When one impact of a neutral 25 eV He atom on pristine tungsten (100) surface (incident along the normal, on a line that passes 1.19 Å from W at the top and 1.11 Å from W 1.5 Å below the top, slab at 0 K, at the moment of the greatest force on the projectile) is calculated with PBEsol on r2SCAN geometries (remark: not checked against measurements; one trajectory, not a mean), the relative potential energy (reference: substrate at rest, projectile far from the surface) is 19.59 eV.